With DFT-r2SCAN, we obtain for Ta incorporated on the vanadium sublattice (site 4 of 5) in AuSi3V12 (space group Pmmm) (1 out of 24) a N(E) within ~0.4 eV of E_F of 1.113 states/eV per atom.
With DFT-PBEsol, we obtain for a neutral vacant Ca site in CaCo4LaP4 (space group P4/mmm) (supercell size: 40 atoms) a N(E) within ~0.4 eV of E_F of 0.732 states/eV per atom, a spin polarization near the Fermi level of 13.96 %, a M_tot per cell of 7.342 μB and a largest local spin magnetic moment μ_spin of 0.470 μB.